When stishovite (SiO2) (P42/mnm) is calculated with DFT-PBE, the E − E(P6322) is 192.7 meV atom⁻¹.